First-principles data

hydroxylated (-111) face of monoclinic-phase HfO2 bearing 2.3 terminal and 2.3 bridging OH groups per square nanometer, C atom (in C12H30N4W; bonded to 3 H and C; 4.7 Å above the adsorbate-free surface's top heavy atom; one of 3 alike) of reacted W(NtBu)2(NMe2)2 (turned into C12H31N4OW (with OH from the slab, on Hf and O)), coverage 0.57 per nm²
functional: HSE06 ΔSCF on r2SCAN+rVV10 geometries
remark: not checked against measurements; other products may be lower
core-level C 1s binding-energy shift (relative to C bonded to 3 H and C in gaseous W(NtBu)2(NMe2)2): 0.23 eV

Pb2ZrTiO6 in R3m, Co-on-Ti substitution
functional: r2SCAN with HSE06 band edges
remark: such peaks were too low in GaN; this method missed its lab check on levels
photoluminescence peak energy for radiative recombination of a conduction-band electron with the defect in charge state 0: 2.38 eV

TaC in Fm-3m, Sb interstitial
functional: RPBE on r2SCAN geometries
remark: not checked against measurements; it pushes an atom of C off its site
heat of solution of Sb from bulk antimony: 12.83 eV

cubic SrTiO3, Re-on-Sr substitution
functional: DD-RSH-CAM
remark: spin-orbit coupling matters here, and is left out; less sure for a partly filled d or f shell
ε(+2/+4) − Ev: 2.68 eV
Ec − ε(+2/+4): 1.59 eV
ε(+1/+2) − Ev: 3.65 eV
Ec − ε(+1/+2): 0.62 eV